DFT results

Interstitial Ti in 4H-SiC in P63mc (4H polytype, charge +2, spin 1, about C3v symmetry, nucleus: C with 4 Si at 1.85 to 1.89 Å, 3.96 Å from the atom with the most spin, mean of 3 alike) was studied in PBEsol on HSE06 geometries, where its isotropic ¹³C hyperfine coupling a equals 8.90 MHz, its axial ¹³C hyperfine coupling b (A∥ = a + 2b) equals 0.70 MHz and its net spin on the atom (in its Voronoi cell) equals 0.012 electrons.